DFT results

[SevenNet-0 (machine-learned potential)] CoCuGeSi in Pmn21: bulk elastic modulus = 147 GPa
[GLLB-SC] Sn2SiGeSe4S4, sheet: calculated band gap = 1.00 eV